DFT results

Compound & Space group & System & Theory & Remark & Net spin moment of the cell [μB] & Largest spin moment on one atom [μB] \\
\hline
GeSb2Se4 & - & As substituting for Se (site 4 of 4) in a sheet, 1 in 16 & rev-vdW-DF2 & doubtful & 0.243 & 0.021 \\
calcium copper tin selenide CaCu2SnSe4 & #82 & cobalt incorporated on the copper sublattice (Co_Cu) (site 1 of 2), substituted fraction x = 1/8 & DFT-PBEsol & - & 2.076 & 1.729 \\
Li3SbTe4 & #215 & neutral tellurium-on-antimony antisite defect (Te_Sb), supercell size: 32 atoms & PBE+D3(BJ) & - & 0.999 & 0.245 \\
InAlN2 & P3m1 & C substituting for N (next to 4 Al), 25% C & DFT-PBE & doubtful & 0.280 & 0.123 \\
ordered GaTe0.75Se0.25 & #156 & antimony incorporated on the tellurium sublattice (Sb_Te) (site 2 of 3), substituted fraction x = 1/12 & vdW-DF-cx & doubtful & 0.453 & 0.056 \\
ordered Sn0.5Si0.5C & #156 & neutral carbon monovacancy (V_C) (site 4 of 6), supercell size: 36 atoms & DFT-r2SCAN & doubtful & 0.124 & 0.048 \\
CeCu2Ge2 & I4/mmm & Si substituting for Ge, 1 in 10 & DFT-PBE & - & 3.084 & 0.597 \\
magnesium zinc oxide MgZn2O3 & #156 & copper incorporated on the zinc sublattice (Cu_Zn) (site 1 of 4), substituted fraction x = 1/12 & DFT-PBEsol & - & 1 & 0.563 \\
anatase HfO2 & #141 & scandium incorporated on the hafnium sublattice (Sc_Hf), substituted fraction x = 1/10 & TPSS & - & 1 & 0.079 \\
sodium manganese chloride Na2MnCl4 & #55 & neutral manganese monovacancy (V_Mn), supercell size: 28 atoms & DFT-PBEsol & - & 13 & 4.018 \\
niobium vanadium molybdenum oxide NbV2MoO6 & #146 & titanium incorporated on the niobium sublattice (Ti_Nb), substituted fraction x = 1/4 & DFT-PBE & doubtful & 11 & 1.925 \\
3C-AlN & - & neutral hydrogen interstitial (H_i), supercell size: 54 atoms & DFT-r2SCAN & doubtful & 0.333 & 0.002 \\